First-principles data

We ran r2SCAN+rVV10 with HSE06 band edges on In-site Pt in cubic In$_{3}$AlAs$_{4}$ (P$\bar{4}$3m) (an ordered alloy) (remark: a charge may not be stable) and found that its most positive thermodynamically stable charge state is 2 e. When Sb on Mg's site in MgZn3Se4 (P-43m) (an ordered alloy) is calculated with DD-RSH-CAM, the most positive thermodynamically stable charge state is 3 e and the lower limit of the stable charge states is -1 e. We ran DD-RSH-CAM on interstitial Mo in GaAlSb2 (P-4m2) (an ordered alloy) (remark: a lower state may be missing; a charge may not be stable; this method missed its lab check) and found that its most positive thermodynamically stable charge state is 2 e. We ran HSE06 on Pt on Zn's site in Zn4SeS3 (P-43m) (an ordered alloy) (remark: a further charge may be stable) and found that its most positive thermodynamically stable charge state is 1 e and its lower limit of the stable charge states is -2 e. When Ba-site Be in rhombohedral barium titanate is calculated with DD-RSH-CAM (remark: the carriers may be the host's own; a charge may not be stable), the most positive thermodynamically stable charge state is 2 e. We ran HSE06 on interstitial As in ZnTe (F-43m) (remark: a lower state may be missing; a further charge may be stable; this method missed its lab check) and found that its most positive thermodynamically stable charge state is 1 e and its lower limit of the stable charge states is -1 e. We ran DD-RSH-CAM on Al-site vanadium in cubic InAl$_{3}$As$_{4}$ (P$\bar{4}$3m) (an ordered alloy) (remark: this method missed its lab check) and found that its most positive thermodynamically stable charge state is 0.00 e and its lower limit of the stable charge states is -1 e. When Y on Cd's site in Mg3CdTe4 (P-43m) (an ordered alloy) is calculated with HSE06 (remark: a further charge may be stable; this method missed its lab check), the most positive thermodynamically stable charge state is 1 e and the lower limit of the stable charge states is 0.00 e. When Ta at an interstitial site in magnesium aluminate spinel (Fd$\bar{3}$m) is calculated with HSE06 (remark: a lower state may be missing; this method missed its lab check), the most positive thermodynamically stable charge state is 5 e. When Ge-site Ru in triclinic Ge$_{4}$SeS$_{3}$ (P$\bar{1}$) (an ordered alloy, on the 2i site with 3 S neighbours at a mean 2.44 Å) is calculated with HSE06, the most positive thermodynamically stable charge state is 0.00 e and the lower limit of the stable charge states is -2 e. When Na on Zn's site in MgZnSe2 (P-4m2) (an ordered alloy) is calculated with DD-RSH-CAM (remark: a charge may not be stable; a lower state may be missing; a further charge may be stable; this method missed its lab check), the most positive thermodynamically stable charge state is 2 e. We ran HSE06 on Pb-site Pt in clausthalite (lead selenide) (remark: a further charge may be stable; a charge may not be stable; a lower state may be missing; this method missed its lab check) and found that its most positive thermodynamically stable charge state is 2 e. We ran HSE06 on Pb-site Ir in galena (lead sulfide) (Fm$\bar{3}$m) (remark: this method missed its lab check) and found that its most positive thermodynamically stable charge state is 1 e and its lower limit of the stable charge states is 0.00 e. We ran HSE06 on Al-site Ca in cubic GaAl$_{3}$P$_{4}$ (P$\bar{4}$3m) (an ordered alloy) (remark: a further charge may be stable; not checked against measurements) and found that its most positive thermodynamically stable charge state is 0.00 e and its lower limit of the stable charge states is -1 e. We ran HSE06 on Zr-site Ag in rhombohedral PZT 50/50 (Pb$_{2}$ZrTiO$_{6}$) (R3m) (remark: a further charge may be stable) and found that its most positive thermodynamically stable charge state is 3 e and its lower limit of the stable charge states is -3 e. When Li on Zn's site in MgZnO2 (Pmc21) (an ordered alloy) is calculated with DD-RSH-CAM (remark: a further charge may be stable; this method missed its lab check), the most positive thermodynamically stable charge state is 1 e and the lower limit of the stable charge states is -1 e. We ran HSE06 on N on O's site in WO3 (P21/c) (on the 4e site with 2 W neighbours at a mean 1.97 Å) (remark: a charge may not be stable; the carriers may be the host's own; not checked against measurements) and found that its most positive thermodynamically stable charge state is 7 e. When Ag at an interstitial site in cadmium telluride (CdTe) is calculated with DD-RSH-CAM (remark: a lower state may be missing; this method missed its lab check), the most positive thermodynamically stable charge state is 1 e and the lower limit of the stable charge states is 0.00 e. We ran DD-RSH-CAM on Pd at an interstitial site in tetragonal hafnium silicate (HfSiO$_{4}$) (I4$_{1}$/amd) (remark: a lower state may be missing; a further charge may be stable; this method missed its lab check) and found that its most positive thermodynamically stable charge state is 4 e. We ran r2SCAN+rVV10 with HSE06 band edges on interstitial Mn in zinc-blende InSb (F-43m) (remark: a lower state may be missing; a further charge may be stable; this method missed its lab check) and found that its most positive thermodynamically stable charge state is 2 e and its lower limit of the stable charge states is 1 e. We ran HSE06 on Se-site Cl in alpha-bismuth selenide (on the 6c site with 3 Bi neighbours at a mean 2.85 Å) (remark: a further charge may be stable; this method missed its lab check) and found that its most positive thermodynamically stable charge state is 1 e and its lower limit of the stable charge states is 0.00 e. When Al-site Re in monoclinic ScAl$_{7}$N$_{8}$ (Cm) (an ordered alloy, on the 2a site with 4 N neighbours at a mean 1.91 Å) is calculated with DD-RSH-CAM (remark: the carriers may be the host's own; a charge may not be stable), the most positive thermodynamically stable charge state is 4 e. We ran HSE06 on B-site Ca in cubic boron arsenide (F$\bar{4}$3m) (remark: not checked against measurements) and found that its most positive thermodynamically stable charge state is 1 e and its lower limit of the stable charge states is -1 e. We ran HSE06 on Ag at an interstitial site in B-niobium pentoxide (remark: a further charge may be stable; a lower state may be missing; this method missed its lab check) and found that its most positive thermodynamically stable charge state is 5 e and its lower limit of the stable charge states is 0.00 e. When Al-site Cu in luzonite Ga$_{3}$AlAs$_{4}$ (P$\bar{4}$3m) (an ordered alloy) is calculated with DD-RSH-CAM (remark: this method missed its lab check), the most positive thermodynamically stable charge state is 0.00 e and the lower limit of the stable charge states is -2 e. We ran DD-RSH-CAM on Ba on As's site in monoclinic As2Se3 (P21/c) (on the 4e site with 3 Se neighbours at a mean 2.42 Å) (remark: this method missed its lab check) and found that its most positive thermodynamically stable charge state is 1 e and its lower limit of the stable charge states is -1 e. We ran HSE06 on Sc-site Mg in bixbyite scandium oxide (on the 24d site with 6 O neighbours at a mean 2.12 Å) (remark: a further charge may be stable; not checked against measurements) and found that its most positive thermodynamically stable charge state is 1 e. When Cr at an interstitial site in HZO (HfZrO$_{4}$) (P2$_{1}$) (an ordered alloy) is calculated with DD-RSH-CAM (remark: a lower state may be missing; a further charge may be stable; this method missed its lab check), the most positive thermodynamically stable charge state is 5 e and the lower limit of the stable charge states is -2 e. When Cd-site Rh in wurtzite cadmium selenide (P6$_{3}$mc) is calculated with DD-RSH-CAM, the most positive thermodynamically stable charge state is 1 e and the lower limit of the stable charge states is 0.00 e. We ran DD-RSH-CAM on Al-site K in CuAu-I GaAlAs$_{2}$ (an ordered alloy) and found that its most positive thermodynamically stable charge state is 1 e and its lower limit of the stable charge states is -2 e. We ran r2SCAN with HSE06 band edges on vanadium (V, which isn't a vacancy) on Zn's site in zinc-blende ZnS (F-43m) (remark: a further charge may be stable; this method missed its lab check) and found that its most positive thermodynamically stable charge state is 1 e and its lower limit of the stable charge states is 0.00 e. We ran r2SCAN with HSE06 band edges on C-site Mo in orthorhombic silicon carbodiimide nitride (Si$_{2}$CN$_{4}$) (Aea2) (remark: a further charge may be stable) and found that its most positive thermodynamically stable charge state is 2 e.